{"compound": "Si dangling bond (backed by two N and one O) with P in place of the Si near the interface of SiO2 on Si3N4", "system": "0.7 Å into the amorphous Si3N4 from interface 2", "method": "HISS", "remark": "one site in one model; the same calculation in HSE06 missed its lab check", "thermodynamic transition level ε(0/-1) relative to the valence band maximum of amorphous Si3N4 [eV]": 3.19}